Simulation summary

Task: estimate the r²SCAN+rVV10 result for an α-In2Se3-structured In2S3 single layer (at -2% biaxial strain, uniform polarization reversal at fixed lattice, starting with the fourfold metal below and sixfold above, s is the path length over all atoms) (remark: not checked against measurements).
Answer: electrostatic potential step at s = 0.38 Å (vacuum above minus below) -1.63 V, electrostatic potential step at s = 0.83 Å (vacuum above minus below) -1.48 V, electrostatic potential step at s = 1.24 Å (vacuum above minus below) -1.21 V, electrostatic potential step at s = 1.63 Å (vacuum above minus below) -0.82 V, electrostatic potential step at s = 1.99 Å (vacuum above minus below) -0.45 V and electrostatic potential step at s = 2.39 Å (vacuum above minus below) 0.01 V